Task: estimate the rSCAN result for Sr2RuO2S2 (Imm2).
Answer: electronic density of states near the Fermi level (within about 0.2 eV) 0.427 states/eV per atom

Task: estimate the optB88-vdW result for ordered Ta0.25Nb0.75P (R-3m).
Answer: electronic density of states near the Fermi level (within about 0.2 eV) 0.760 states/eV per atom